First-principles data

r2SCAN gives the indium tin oxide InSnO2 (R-3m, rhombohedral) an incompressibility of 121 GPa.

r2SCAN predicts that intermetallic Y7Rh3 (P63mc, hexagonal) has an incompressibility of 61 GPa.